Simulation summary

According to DFT-r2SCAN, PbTc(PO₄)₂ in C2/m, #12 has a net spin moment of 0.0 μB/atom. According to r2SCAN+rVV10, C14H12N2O2 in P21/c has a me* (⊥ bc) of 2.5 mₑ, an electron m* (∥ c) of 20 mₑ and an electron effective mass along the b axis of 25 mₑ. According to DFT-r2SCAN, Sr₈ZnAl₂ in C2/m, #12 has a C46 of 1.0 GPa. According to r2SCAN+U, CaVMoO6 in Cc has a 3d orbital population per V atom (occupied states) of 2.9, a centre of gravity of the occupied V 3d states with respect to the top of the valence band of -3.69 eV, a 4d orbital population per Mo atom (occupied states) of 3.3, a centre of gravity of the occupied Mo 4d states with respect to the top of the valence band of -5.91 eV, a 2p orbital population per O atom (occupied states) of 4.9 and a centre of gravity of the occupied O 2p states with respect to the top of the valence band of -3.92 eV. According to r2SCAN+U, Na₂NiHfO₄ in P2/m, #10 has an electron effective mass along the b axis of 6.7 mₑ and an electron m* (∥ c) of 12 mₑ. At the DFT-r2SCAN level, Y₄BSe₃ in Cmmm, #65 shows a C44 of 44.3 GPa, a C55 of 77.4 GPa and a C66 of 45.4 GPa. At the DFT-r2SCAN level, FeRh₅In₄ in P4/mmm, #123 shows a plasma energy of 3.32 eV, a root-mean-square Fermi velocity of 4.49 ×10⁵ m/s, an electrical resistivity times electron MFP of 23.3 ×10⁻¹⁶ Ω m², a minimum plasma frequency of 2.41 eV, a largest principal value of ωp of 3.70 eV and a ρ × λ (best axis) of 19.9 ×10⁻¹⁶ Ω m². According to DFT-HSE06, In₂ZrSe₃ in P2₁/m, #11 has a theoretical minimum direct band gap of 0.47 eV, a bandgap calculated with spin–orbit coupling (SOC) of 0.35 eV and a theoretical Eg^dir (with SOC) of 0.46 eV. According to r2SCAN+rVV10 shifted to the HSE06 gap, Cs4La3BiS8 in R-3m has an ordinary index no at 589 nm (E ⊥ c) of 2.43 and a RI at 589 nm (along c) of 2.29. According to r2SCAN+rVV10, EuOs₄Sb₁₂ in Im-3, #204 has a bulk elastic modulus of 111 GPa. According to DFT-r2SCAN, Y2H4Se in R-3m has an electron eff. mass (ab plane) of 0.68 mₑ and an electron m* (∥ c) of 0.45 mₑ. According to r2SCAN+U, KNi(SeO4)2 in P-1 has an antiferromagnetic transition temperature of 7.1 K, a T_MFA of 17 K, a Curie–Weiss θ of 4.5 K, a magnon bandwidth of 14 meV and a maximum spin wave speed c_max of 3.7 km s⁻¹.